Simulation summary

baddeleyite-type HfO2, O-site S (S_O), charge 0, on the O site with 3 Hf at 2.04 to 2.14 Å, atom: Hf with 6 O at 2.04 to 2.34 Å and 1 S at 2.37 Å, 2.4 Å from the defect by PBEsol ΔSCF on r2SCAN geometries (remark: such values missed their lab check, which had only other elements; the frozen core may make Hf's shifts 10 to 20% too large) → core-level Hf 4f binding-energy shift (relative to the perfect crystal) -0.25 eV